First-principles data

* Ta3WS7Se [Cm]: DFT (r2SCAN) density of states within about 0.4 eV of the Fermi level 0.486 states/eV per atom
* TaSn3S4Se4 [P2/m], Te substituting for S (next to 2 Sn and 1 Ta), 1 in 8: optB88-vdW density of states within about 0.4 eV of the Fermi level 0.213 states/eV per atom
* δ1-molybdenum mononitride: DFT-PBEsol density of states within about 0.4 eV of the Fermi level 0.542 states/eV per atom
* TaW3S7Te [P3m1], substitutional Cl on the S site (site 3 of 7), 1 in 28: HSE03 density of states within about 0.4 eV of the Fermi level 0.216 states/eV per atom
* TiTa2VSi8 [C2], neutral Ti antisite on the Si site (next to 2 Si, 4 Ta and 2 V), 36-atom cell: hybrid DFT (HSE06) density of states within about 0.4 eV of the Fermi level 0.339 states/eV per atom
* Ca2MnRh3 [R-3m], neutral Mn vacancy, 36-atom cell: DFT-PBEsol density of states within about 0.4 eV of the Fermi level 0.784 states/eV per atom, spin polarisation near the Fermi level 1.48 %, net spin moment of the cell 3.045 μB, largest spin moment on one atom 3.140 μB
* Ru3Rh2CoAl6 [C2/m], Ag substituting for Ru (site 1 of 2), 1 in 6: r²SCAN+SOC density of states within about 0.4 eV of the Fermi level 0.228 states/eV per atom
* Cs2PdCuCl6 [I4/mmm], neutral native Cs interstitial, 30-atom cell: hybrid DFT (HSE06) density of states within about 0.4 eV of the Fermi level 0.101 states/eV per atom